Q: What does LAK on r²SCAN geometries give for a Ga atom (bonded to 4 O at 1.83 to 1.88 Å) in InGaZnO$_4$ in a low-density amorphous state at 5.24 g/cm³ (pristine, quenched model 8) (remark: such values missed their lab check; a learned potential made the glass)?
A: The ⁷¹Ga quadrupole coupling C_Q (eQV_zz/h) is 12.6 MHz.